{"formula": "amorphous Al2La", "case": "melt-quenched", "xc": "DFT (PBEsol)", "remark": "a learned potential made the glass", "mass density [g/cm³]": 4.48, "volume change from the Fd-3m crystal with as many atoms (uncertain by 0.5 points or more) [%]": 9.3}
{"formula": "Nd-doped m-HfO₂ (P21/c), 6.25 cat% Nd, with 1.56% compensating O vacancies", "case": "on a (001) polar-phase template at 0% epitaxial strain, in its own energetically favored orientation, one Hf₃₀Nd₂O₆₃ quasirandom configuration", "xc": "r2SCAN+rVV10", "mass density [g/cm³]": 10.004, "effective frequency of the polar phonons [cm^-1]": 336}
{"formula": "Ta", "sg": "Im-3m", "case": "randomly placed Mg atoms on Ta sites, 6.0 per 100 lattice sites", "xc": "DFT (PBEsol)", "ρ [g/cm³]": 16.2, "(V − V_perfect)/V_perfect at equal number of lattice sites (uncertainty ≥ 0.5 pp) [%]": 0.6}
{"formula": "NiSi", "sg": "Pnma", "case": "randomly placed Nb atoms on Ni sites, 12.0 per 100 lattice sites, or 24% of the Ni sites", "xc": "DFT (PBEsol)", "remark": "the lattice partly rebuilt itself on relaxing; a cell changed shape, which a film might not allow; not fully relaxed", "ρ [g/cm³]": 6.09, "(V − V_perfect)/V_perfect at equal number of lattice sites (uncertainty ≥ 0.5 pp) [%]": 9.5}